At the r2SCAN's bands with HSE06's correction to the gap (without spin-orbit coupling) level, FeSi-type OsSi (P213) (temperature: 300, doping: 20) shows a calculated band gap of the bands used, negative for an overlap of 1.13 eV.